## Mo (No. 229), B_i-C_i defect pair, supercell size: 108 sites
RPBE on rescaled r2SCAN geometries results
remark: not checked against measurements; the interaction reaches far, so further shells and periodic images may matter; only an order of magnitude, with no vibrational entropy
base-10 logarithm of the mass-action constant for pair formation at 100 °C (dilute solution, concentrations per host atom): 5.5
base-10 logarithm of the mass-action constant for pair formation at 400 °C (dilute solution, concentrations per host atom): 3.3